Computed values

Task: estimate the transition-state theory on optB88-vdW//r2SCAN+rVV10 result for the reaction [C3H3N2]H* + Hf(NMe2)4 → [C3H3N2]Hf(NMe2)3* + HNMe2 (Hf(NMe2)4 = tetrakis(dimethylamido)hafnium) at a full inhibitor layer of imidazole (bound by imidazole + OH* → C3H3N2* + H2O; 3.3 per nm²), less one molecule per cell, on amorphous HfO2 with 6.7 OH per 100 Å² of surface (10 Pa gas pressure, 1.19 nm² cell) (remark: not checked against measurements; an unconfirmed saddle; one patch of a glass that a learned potential made; other bonds change too; with estimated vibrations).
Answer: Arrhenius activation energy of the reaction from the adsorbed state at 250 °C 0.08 eV, log10 of the rate constant from the adsorbed state in s⁻¹ at 250 °C 10.0, log10(k_−1/s⁻¹) for the reverse step at 250 °C 8.6 and log10 of the reactive sticking coefficient at 250 °C 0.0